Calculated properties

We ran r2SCAN+rVV10 on acetylacetone (enol) adsorbed on hydroxylated bixbyite In2O3(111), with 3.4 bridging OH per nm² (associative (non-dissociative) adsorption at 0.56 nm⁻²) (remark: not checked against measurements; at best metastable, as a reacted form is lower in r2SCAN+rVV10; a bond of the surface opens) and found that its adsorption energy E<sub>ads</sub> (negative = exothermic) is -1.32 eV.
We ran vdW-DF2 on pyrrole adsorbed on bare CoSi2(111), ending in a Si-Co-Si trilayer (associative (non-dissociative) adsorption at 0.91 nm⁻²) (remark: not checked against measurements) and found that its adsorption energy E<sub>ads</sub> (negative = exothermic) is -0.45 eV.
We ran rev-vdW-DF2 on SiH<sub>4</sub> adsorbed on the Si-terminated Mo<sub>3</sub>Si(110) surface (remark: this method missed its lab check) and found that its E<sub>ads</sub> (negative if bound) is -1.39 eV.
We ran RPBE-D3//r2SCAN+rVV10 on HO<sub>2</sub> bound to hydroxylated α-Al<sub>2</sub>O<sub>3</sub>(0001), areal density of bridging OH 15.3/nm² (associative (non-dissociative) adsorption at 0.73 nm⁻²) (remark: not checked against measurements) and found that its adsorption energy E<sub>ads</sub> (negative = exothermic) is -0.92 eV.